Formula & Symmetry & Theory & Threshold energy for strong absorption (10 per micrometer) [eV] & Reflectance (589 nm) [%] & n(589 nm) & 589 nm extinction coefficient & n(193 nm) & 193 nm extinction coefficient \\
\hline
Sr2Sc2Ag2Te3Se3 & Amm2 & PBEsol & 1.682 & 38.21 & 3.954 & 1.027 & 1.621 & 2.040 \\
arsenopyrite-type rhodium diphosphide & - & r2SCAN & 1.392 & 46.10 & 4.900 & 1.247 & 1.710 & 2.254 \\